Simulation summary

Formula	System	Method	Remark	Gallium-71 quadrupolar coupling C_Q [MHz]
a-InGaZnO4 (low density, 4.75 g/cc)	Ga atom (bonded to 4 O; 3.95 Å from the defect) at an O vacancy holding two H (charge +2; as one H on metal and a hydroxyl; the missing O was bonded to 1 Ga and 2 Zn; nearest metals Ga at 1.8 Å, Zn at 2.5 Å, Zn at 2.8 Å, In at 3.1 Å and Ga at 3.7 Å)	HSE06 on r2SCAN geometries	such values missed their lab check; a learned potential made the glass	-17.1